Within DFT (r2SCAN), Zr2SiP3 [P-4m2] is found to have a unscreened plasma energy of free electrons of 4.11 eV, a least unscreened plasma energy over polarisations of 1.83 eV, a lowest plasmon of 19.23 eV, a sunlight absorbed by an opaque piece of 49 %, a daylight through a 10 nm film of 25 % and a width of hyperbolic range of 0.00 eV. Within DFT (r2SCAN), Ta2Mo [P4/mmm] is found to have a nearest neighbours (Ta–Mo) of 2.76 Å and a nearest neighbours (Ta–Ta) of 2.88 Å. Within hybrid DFT (HSE06), Rb2PbZnF6 [Fm-3m] is found to have a calculated band gap of 5.49 eV. Sc4NiPt3 [Pmmm] was studied in DFT (r2SCAN), where its unscreened plasma energy of free electrons equals 6.44 eV, its least unscreened plasma energy over polarisations equals 6.21 eV, its lowest plasmon equals 12.61 eV, its plasmonic quality −ε1/ε2 at 633 nm equals 0.67, its sunlight absorbed by an opaque piece equals 36 % and its daylight through a 10 nm film equals 52 %. Fr2Cu3SnF12 [R-3m] was studied in DFT (r2SCAN), where its formation energy equals -2.41 eV per atom. La2Rh4PdSn3 [P-4m2] was studied in DFT (r2SCAN), where its states at Fermi level with spin-orbit coupling equals 0.52 per eV per atom. Within DFT (r2SCAN), CaLaNi4Ge4 [P4/mmm] is found to have a field gradient Vzz (Ca) of -1.00 ×10²¹ V/m², a field gradient's asymmetry (Ca) of 0.00, a quadrupole coupling size (Ca) of 0.989 MHz, a highest NQR line (Ca) of 0.212 MHz, a field gradient Vzz (La) of -0.75 ×10²¹ V/m² and a field gradient's asymmetry (La) of 0.00. Pd2O2F3 [C2/c] was studied in hybrid DFT (HSE06), where its calculated band gap equals 0.00 eV.